Computed values

Within r2SCAN+rVV10, a free-standing (010) film of 6 cation layers cut from polar orthorhombic (Pca21) HfO2 (polar axis c, 2×1 cell, bare, doped with 2 N for O and 1 O vacancy per 53 Å² cell, dopants in the outermost cation layer at the face with the higher vacuum level before doping) (remark: this method missed its lab check; the doped film is only metastable with the dopants in the middle; includes a rearrangement of a face with the dopants in the middle) is found to have an energy change on dopant segregation from the middle of the slab (negative if energetically preferred) of -0.156 eV per N.

Within r2SCAN meta-GGA, a freestanding [111]-oriented nanowire, 0.94 nm in diameter, of osmium monosilicide [Pm-3m] (28 atoms per repeat, as Os14Si14) is found to have a density of states at the Fermi level of 0.726 states/(eV atom).

Within HSE06 hybrid DFT, Re on Ti's site in Pb2ZrTiO6 [R3m] (remark: a charge may not be stable) is found to have a no-phonon line energy for hole trapping by the defect in charge state +1 of 1.99 eV, a lattice relaxation energy for hole capture by the +1 charge state of 0.88 eV, a ⟨ħω⟩ (h⁺ capture, initial q = +1) of 79 meV, a classical activation energy for non-radiative capture of a hole by the defect with charge +1 of 0.35 eV, a peak emission energy Eem for hole capture at charge +1 (if radiative) of 1.11 eV and an emission bandwidth at room temperature for hole capture by a center of charge +1 of 0.65 eV.

the gas-phase ion-pair formation e⁻ + Pt(CO)2(NCMe) → Pt(CO)2⁻ + MeCN⁺ + e⁻ (NCMe: acetonitrile) was studied in ωB97M-V//ωB97X-D3(BJ) (remark: not checked against measurements), where its thermodynamic threshold energy at 0 K equals 11.47 eV.

Within LAK on r2SCAN geometries, a Ga atom (neighbours O at 1.79, 1.84, 1.85 and 1.90 Å; nearest metal Ga at 3.08 Å; 2.46 Å from the defect) at interstitial H (charge +1; as a hydroxyl; nearest metals Ga at 2.4 Å, Ga at 2.5 Å, Zn at 2.8 Å, Zn at 2.8 Å and Ga at 3.0 Å) in amorphous oxide of Ga and Zn in the atomic ratio 1:1 (remark: such values missed their lab check; a learned potential made the glass; the sign means little, as η is near 1) is found to have a ⁷¹Ga quadrupolar coupling constant C_Q of -16.1 MHz and an EFG asymmetry parameter η of 0.94.

The reaction HfCl3* + F* + HCl(g) → HfCl4* + HF(g) at a top Hf atom (originally bonded to 6 F; already out on the surface, 6.3 Å from its lattice site) on fluorinated monoclinic HfO2(-111), with 18.3 F per nm² (in a rebuilt form of the surface, 1.31 nm² cell) was studied in ωB97M-V//r2SCAN+rVV10 (remark: not checked against measurements; a state may be metastable; includes a rearrangement of the surface; the surface has many rebuilt forms, and lower ones may exist; the surface is metastable, as it has a lower form), where its energy of reaction for ligand uptake equals 0.51 eV.

Within rev-vdW-DF2, HF adsorbed on Al-terminated Al3Ti(110) precovered with 15.0 F per nm² (1.4 nm² cell) (remark: this method missed its lab check on clean surfaces; the surface itself rearranges; the layer rearranges into a lower form than its reference; may include a further rebuilding of the surface) is found to have an Ead (negative = bound) of -0.21 eV and an adsorption energy relative to that on the clean surface (positive = destabilized) of 0.05 eV.

Within PBEsol on HSE06 geometries, the point defect Co_Ti in anatase titania (charge +1, spin 1, about Cs symmetry, nucleus: Ti with 6 O at 1.93 to 1.97 Å, 3.72 Å from the atom with the most spin) (remark: hardly checked against measurements for such a metal; a lower, rearranged state exists; another electronic state than HSE06's) is found to have a ⁴⁷Ti isotropic hyperfine coupling constant of -0.84 MHz and a ⁴⁷Ti anisotropic hyperfine coupling b (A∥ = a + 2b) of -0.30 MHz.